Relaxed structures from a DFT study of a free-standing (100) film of 6 cation layers cut from polar orthorhombic (Pca21) HfO2; polar axis c, with 2 × (O added as a peroxide) on each face per 25 Å² cell

They can include metastable forms, forms that only their symmetry keeps from distorting, and reference structures, such as a clean host or a free molecule. Many lattices were held, and may come from another functional. Learned potentials proposed many of the starting structures, and made any amorphous part.

A film (12 Hf and 28 O atoms), relaxed in r2SCAN+rVV10:
40
Lattice="5.0147 0 0 0 5.0381 0 0 0 31" pbc="T T F"
O 0.518 4.365 7.005
O 3.029 2.834 7.733
O 1.95 1.798 7.861
O 4.908 0.121 8.056
Hf 1.331 3.677 8.712
Hf 3.657 1.322 9.077
O 4.842 2.865 9.717
O 2.332 4.97 9.972
O 2.441 2.464 10.409
O 4.715 0.444 10.756
Hf 3.717 3.767 11.371
Hf 1.32 1.246 11.663
O 0.342 2.998 12.272
O 2.684 5.032 12.67
O 2.705 2.515 12.983
O 0.325 0.488 13.404
Hf 1.354 3.766 13.987
Hf 3.699 1.254 14.306
O 4.714 3.015 14.887
O 2.348 0.002 15.31
O 2.342 2.522 15.604
O 4.717 0.493 16.036
Hf 3.698 3.777 16.614
Hf 1.344 1.252 16.932
O 0.303 2.988 17.557
O 2.692 0.013 17.897
O 2.698 2.534 18.263
O 0.33 0.459 18.652
Hf 1.347 3.779 19.267
Hf 3.733 1.267 19.554
O 4.824 2.904 20.318
O 2.519 4.958 20.42
O 2.371 2.496 20.966
O 4.85 0.39 21.222
Hf 3.685 3.902 21.858
Hf 1.088 1.535 22.243
O 2.437 0.052 22.963
O 0.375 3.385 23.045
O 4.318 2.328 23.121
O 1.849 0.908 23.995
